Calculated properties

the gas-phase protolysis SiHI2CH3 + HI → SiHI3 + CH4 was studied in ωB97M-V//ωB97X-D3(BJ) (remark: this method missed its lab check on activation energies), where its ΔH‡ (298 K, singlet path, vs. separated reactants) equals 189.9 kJ/mol.
vapor-phase H2S addition to MoO2Cl2 producing MoO(OH)(SH)Cl2 was studied in r²SCAN-D4//ωB97X-D3(BJ) (remark: not checked against measurements), where its ΔH‡ (298 K, singlet path, vs. separated reactants) equals 65.6 kJ/mol.
Al(C2H5)(CH3)Cl + Zn(C2H5)2 → Al(C2H5)2Cl + Zn(C2H5)(CH3) (gas-phase ligand exchange) was studied in ωB97M-V//ωB97X-D3(BJ) (remark: not checked against measurements; the saddle lies below the separated products), where its ΔH‡ (298 K, singlet path, vs. separated reactants) equals -55.7 kJ/mol.
the gas-phase protolysis Ti(NH2)2CpCl + NH3 → Ti(NH2)3Cp + HCl was studied in PBE0-D3(BJ)//ωB97X-D3(BJ) (remark: the same calculation in ωB97M-V missed its lab check on activation energies; the saddle lies below the separated products; a lower saddle may exist), where its ΔH‡ (298 K, singlet path, vs. separated reactants) equals 96.6 kJ/mol.
the gas-phase protolysis Ti(N(CH3)2)2Cl2 + HCOOH → Ti(N(CH3)2)2(HCOO)Cl + HCl was studied in PBE0-D3(BJ)//ωB97X-D3(BJ) (remark: the same calculation in ωB97M-V missed its lab check on activation energies; the saddle lies below the separated products; a lower saddle may exist), where its ΔH‡ (298 K, singlet path, vs. separated reactants) equals -1.4 kJ/mol.
Within r²SCAN-D4//ωB97X-D3(BJ), the gas-phase insertion Ti(CH3)2Cp2 + SiCl2 → Ti(SiCl2CH3)(CH3)Cp2 (remark: the same calculation in ωB97M-V missed its lab check on activation energies) is found to have a ΔH‡ (298 K, singlet path, vs. separated reactants) of -12.2 kJ/mol.
the gas-phase protolysis Pt(MeCp)(CH3)3 + (CH3)2NNH2 → Pt(CH3N(CH3)NH)(MeCp)(CH3)2 + CH4 was studied in PBE0-D3(BJ)//ωB97X-D3(BJ) (remark: the same calculation in ωB97M-V missed its lab check on activation energies), where its ΔH‡ (298 K, singlet path, vs. separated reactants) equals 177.0 kJ/mol.
Within PBE0-D3(BJ)//ωB97X-D3(BJ), Pt(CH3)2(CO) + H2O → PtH(CH3)2(OH)(CO) (gas phase, oxidative addition) (remark: the same calculation in ωB97M-V missed its lab check on activation energies) is found to have a ΔH‡ (298 K, singlet path, vs. separated reactants) of 105.1 kJ/mol.
the gas-phase protolysis NiCp2 + CH3C(O)OH → Ni(CH3C(O)O)Cp + CpH was studied in PBE0-D3(BJ)//ωB97X-D3(BJ) (remark: the same calculation in ωB97M-V missed its lab check on activation energies), where its ΔH‡ (298 K, triplet path, vs. separated reactants) equals 57.2 kJ/mol.
Within PBE0-D3(BJ)//ωB97X-D3(BJ), the gas-phase ligand exchange MoI4 + SiCl4 → MoClI3 + SiCl3I (remark: not checked against measurements) is found to have a ΔH‡ (298 K, triplet path, vs. separated reactants) of 92.3 kJ/mol.
the protolytic elimination of CH4 from Pt(CH3)(OH)(CO)2 + H2O to form Pt(OH)2(CO)2 in the gas phase was studied in PBE0-D3(BJ)//ωB97X-D3(BJ) (remark: the same calculation in ωB97M-V missed its lab check on activation energies), where its ΔH‡ (298 K, singlet path, vs. separated reactants) equals 195.3 kJ/mol.
Within PBE0-D3(BJ)//ωB97X-D3(BJ), the formation of SiH2N(CH3)2 and CHF3 from SiH3N(CH3)2 and CF3 via gas-phase abstraction (remark: the same calculation in ωB97M-V missed its lab check on activation energies) is found to have an activation enthalpy at 298 K relative to the separated reactants on the doublet surface of -0.5 kJ/mol.
the gas-phase reaction Cu[MeC(NMe)2] + Cl → Cu(CH3NC(CH3)NCH2) + HCl (Me-amd: N,N'-dimethylacetamidinate) was studied in ωB97M-V//ωB97X-D3(BJ) (remark: this method missed its lab check on activation energies; the saddle lies below the separated products), where its activation enthalpy at 298 K relative to the separated reactants on the doublet surface equals -133.7 kJ/mol.
the gas-phase abstraction Ru(cod)(CO)3 + OH → Ru(cyclo[CH2CH2CHCHCH2CHCHCH])(CO)3 + H2O (cod: 1,5-cyclooctadiene) was studied in ωB97M-V//ωB97X-D3(BJ) (remark: this method missed its lab check on activation energies), where its activation enthalpy at 298 K relative to the separated reactants on the doublet surface equals -24.5 kJ/mol.
the protolytic elimination of HCl from SiH2Cl2 + H2 to form SiH3Cl in the gas phase was studied in r²SCAN-D4//ωB97X-D3(BJ) (remark: the same calculation in ωB97M-V missed its lab check on activation energies), where its ΔH‡ (298 K, singlet path, vs. separated reactants) equals 202.0 kJ/mol.
Within ωB97M-V//ωB97X-D3(BJ), the gas-phase reaction Nb((CH3)3CN)(N(CH3)2)3 + Si2H6 → Nb(SiH3NC(CH3)3)(N(CH3)2)3(SiH3) (remark: not checked against measurements) is found to have a ΔH‡ (298 K, singlet path, vs. separated reactants) of 82.0 kJ/mol.
RhH(PF3)3 + NH3 → RhH2(NH2)(PF3)3 (gas phase, oxidative addition) was studied in r²SCAN-D4//ωB97X-D3(BJ) (remark: the same calculation in ωB97M-V missed its lab check on activation energies; the saddle lies below the product), where its ΔH‡ (298 K, singlet path, vs. separated reactants) equals 101.2 kJ/mol.
the gas-phase abstraction Co(EtCp)2 + H → Co(cyclo[C(CH2CH2)CHCHCHCH])(EtCp) + H2 was studied in r²SCAN-D4//ωB97X-D3(BJ) (remark: the same calculation in ωB97M-V missed its lab check on activation energies), where its ΔH‡ (298 K, triplet path, vs. separated reactants) equals 10.1 kJ/mol.
Within ωB97M-V//ωB97X-D3(BJ) (ωB97X-V for some structures), the gas-phase oxygen transfer Ru(cymene) + N2O → RuO(cymene) + N2 (cymene: p-cymene) (remark: this method missed its lab check on activation energies; a lower saddle may exist; a far lower saddle may exist) is found to have a ΔH‡ (298 K, singlet path, vs. separated reactants) of -20.1 kJ/mol.
the formation of GaF2 and GeH3F from GaF3 and GeH3 via gas-phase abstraction was studied in r²SCAN-D4//ωB97X-D3(BJ) (remark: the same calculation in ωB97M-V missed its lab check on activation energies; the saddle lies below the separated products), where its activation enthalpy at 298 K relative to the separated reactants on the doublet surface equals -30.0 kJ/mol.
Within PW6B95-D3(BJ)//ωB97X-D3(BJ), vapor-phase CH3OH addition to OsO4 producing OsO3(CH3O)(OH) (remark: not checked against measurements) is found to have a ΔH‡ (298 K, singlet path, vs. separated reactants) of 97.5 kJ/mol.
the gas-phase protolysis InCp + CH3C(O)OH → In(CH3C(O)O) + CpH was studied in PW6B95-D3(BJ)//ωB97X-D3(BJ) (remark: the same calculation in ωB97M-V missed its lab check on activation energies), where its ΔH‡ (298 K, singlet path, vs. separated reactants) equals 52.0 kJ/mol.
Within CCSD(T)//ωB97X-D3(BJ), the gas-phase abstraction Al(CH3CH(CH3)O)(CH3)2 + H → Al(CH3CH(CH2)O)(CH3)2 + H2 (remark: the same calculation in ωB97M-V missed its lab check on activation energies) is found to have an activation enthalpy at 298 K relative to the separated reactants on the doublet surface of 37.2 kJ/mol.
Within PBE0-D3(BJ)//ωB97X-D3(BJ), the protolytic elimination of HCl from Ta(CH3)3ClF + HF to form Ta(CH3)3F2 in the gas phase (remark: the same calculation in ωB97M-V missed its lab check on activation energies) is found to have a ΔH‡ (298 K, singlet path, vs. separated reactants) of 16.9 kJ/mol.
Within ωB97M-V//ωB97X-D3(BJ), the protolytic elimination of HCl from VOCl3 + H2O2 to form VO(OOH)Cl2 in the gas phase (remark: this method missed its lab check on activation energies) is found to have a ΔH‡ (298 K, singlet path, vs. separated reactants) of 45.5 kJ/mol.
Within PBE0-D3(BJ)//ωB97X-D3(BJ), the gas-phase ligand exchange SiH2I2 + Al(N(CH3)2)3 → SiH2IN(CH3)2 + Al(N(CH3)2)2I (remark: not checked against measurements) is found to have a ΔH‡ (298 K, singlet path, vs. separated reactants) of -10.3 kJ/mol.
Within ωB97M-V//ωB97X-D3(BJ), the gas-phase protolysis SnCl2 + PH3 → Sn(PH2)Cl + HCl (remark: this method missed its lab check on activation energies; the saddle lies below the separated products) is found to have a ΔH‡ (298 K, singlet path, vs. separated reactants) of 86.2 kJ/mol.
the gas-phase abstraction Rh(EtCp)(CO)2 + Br → Rh(cyclo[C(CHCH3)CHCHCHCH])(CO)2 + HBr was studied in PBE0-D3(BJ)//ωB97X-D3(BJ) (remark: the same calculation in ωB97M-V missed its lab check on activation energies; the saddle lies below the separated products), where its activation enthalpy at 298 K relative to the separated reactants on the doublet surface equals -32.9 kJ/mol.
Within PBE0-D3(BJ)//ωB97X-D3(BJ), the gas-phase protolysis TaHCp2(OH)2 + H2O → TaCp2(OH)3 + H2 (remark: the same calculation in ωB97M-V missed its lab check on activation energies) is found to have a ΔH‡ (298 K, singlet path, vs. separated reactants) of 69.9 kJ/mol.
Within ωB97M-V//ωB97X-D3(BJ), the protolytic elimination of CH4 from Nb(CH3)3Cl2 + N2H4 to form Nb(NH2NH)(CH3)2Cl2 in the gas phase (remark: this method missed its lab check on activation energies) is found to have a ΔH‡ (298 K, singlet path, vs. separated reactants) of 11.1 kJ/mol.
Within r²SCAN-D4//ωB97X-D3(BJ), the gas-phase protolysis SiH(N(CH3)2)(OH)2 + H2O → Si(N(CH3)2)(OH)3 + H2 (remark: the same calculation in ωB97M-V missed its lab check on activation energies) is found to have a ΔH‡ (298 K, singlet path, vs. separated reactants) of 105.6 kJ/mol.
Within PBE0-D3(BJ)//ωB97X-D3(BJ), CuI + SiCl4 → CuCl + SiCl3I (gas-phase ligand exchange) (remark: not checked against measurements; the saddle lies below the separated products) is found to have a ΔH‡ (298 K, singlet path, vs. separated reactants) of 37.4 kJ/mol.